carborundum, vacancy-assisted diffusion of substitutional boron on silicon sites, 3C, q = 0, unpaired electrons: 1 by HSE06 hybrid DFT (remark: this method missed its lab check) → migration energy for three-dimensional diffusion 7.65 eV
tetragonal Ba2 Li1 N1 (P4<sub>2</sub>/nmc), (110) facet, Ba-terminated, with N beneath by r²SCAN+rVV10 → shift of the outer Ba atoms toward the vacuum, relative to the slab midplane 0.17 angstrom
GdV<sub>0.75</sub>Ga<sub>0.25</sub>O<sub>3</sub> (Pnma), random solid solution by r²SCAN+U → formation enthalpy -3.2 eV per atom
monoclinic tristrontium tungstate (P2<sub>1</sub>/c) by r²SCAN with HSE06 band edges (remark: only lower bounds) → n-type doping limit below the CBM 0.26 eV
cubic Al16 Ru7 Ti6 (Fm-3m), (100) facet, Ti<sub>4</sub>Ru<sub>3</sub>-terminated, with 4 Al beneath and, on the other side, terminated by 4 Al, with 4 Al and Ti beneath by r2SCAN meta-GGA → average surface energy 2.08 J m⁻², azimuthally averaged mean surface stress (tensile > 0) 1.7 N/m
tetragonal Co2 In1 U2 (P4/mbm), (100) facet, U-terminated, with Co beneath by r2SCAN meta-GGA → γ<sub>surf</sub> 1.5 J m⁻²
low-temperature clinopyroxene LiCrSi<sub>2</sub>O<sub>6</sub>, (110) facet, terminated by 2 O, with 2 Cr beneath by r²SCAN+U → shift of the outer O atoms toward the vacuum, relative to the slab midplane 0.07 angstrom
2H-zinc monoselenide, Zn<sub>i</sub> by r²SCAN with HSE06 band edges (remark: further charges may be stable) → no. of unpaired electrons for defect charge +2 0.00, no. of unpaired electrons for defect charge +1 1, no. of unpaired electrons for defect charge 0 0.00
PtS2 (R-3m) by r²SCAN+rVV10 → single-layer ionization energy (IE) 6.68 eV, electron affinity of the monolayer 4.62 eV, monolayer thickness excluding van der Waals radii 2.49 angstrom, layer strain upon isolation from the bulk 0.0 %, layer-to-layer distance in the crystal 6.19 angstrom, minimum interatomic separation between neighbouring layers 3.69 angstrom
β-trisilicon tetranitride (P6<sub>3</sub>/m), C<sub>N</sub>-B<sub>Si</sub> by r2SCAN meta-GGA → trap level E<sub>t</sub> − E<sub>v</sub> (2+/+) -0.55 eV, trap level E<sub>t</sub> − E<sub>v</sub> (+/0) 0.56 eV, trap level E<sub>t</sub> − E<sub>v</sub> (0/−) 0.92 eV, trap level E<sub>t</sub> − E<sub>v</sub> (−/2−) 2.56 eV
orthorhombic Au2 Ge1 S3 (Cmc2<sub>1</sub>), neutral Vac<sub>Au</sub>, under gold-rich conditions by r²SCAN+rVV10 → energy of formation with atoms fixed at their unrelaxed positions 0.67 eV
orthorhombic Ga1 S3 Y1 (Ama2), Ga<sub>i</sub>, in the growth limit that most favours this defect by r²SCAN+rVV10 with HSE06 band edges (remark: further charges may be stable) → ΔH<sub>f</sub> (E<sub>F</sub> = E<sub>VBM</sub> + E<sub>g</sub>/2) 0.50 eV